DFT results

crystal, system, theory, remark, zinc-67 quadrupolar coupling C_Q [MHz]
amorphous gallium zinc oxide with an atomic Ga:Zn ratio of 1:2, "Zn atom (bonded to 4 O; 2.90 Å from the defect) at interstitial H (charge +1; as a hydroxyl; nearest metals Zn at 2.3 Å, Zn at 2.5 Å, Ga at 2.6 Å, Zn at 2.8 Å and Zn at 2.9 Å)", HSE06 on r2SCAN geometries, such values missed their lab check; a learned potential made the glass, 25.0